Hf₂V₂N₃ in No. 160 by MACE-MPA-0 (machine-learned potential) => modulus of rigidity (Hill average) 95.50 GPa, VRH-averaged elastic modulus E 251.6 GPa, single-crystal elastic constant C11 390.4 GPa, single-crystal elastic constant C12 153.1 GPa, single-crystal elastic constant C13 159.2 GPa, single-crystal elastic constant C33 346.0 GPa
CeLaCu₄ in No. 216 by PET-OMat-S (machine-learned potential) => modulus of rigidity (Hill average) 17.21 GPa, VRH-averaged elastic modulus E 47.95 GPa, single-crystal elastic constant C11 105.4 GPa, single-crystal elastic constant C12 59.54 GPa, single-crystal elastic constant C44 14.19 GPa, Poisson's ratio (Hill) 0.393